Simulation summary

cubic CrRh intermetallic (Pm-3m, no. 221) | SCAN (remark: doubtful: it includes the strain energy of another functional's geometry) | energy relative to the Pmma structure: -62.21 meV/atom
cubic MoCu intermetallic (Pm-3m, no. 221) | HSE06 hybrid DFT (remark: doubtful: it includes the strain energy of another functional's geometry) | energy relative to the Pmma structure: 309.1 meV/atom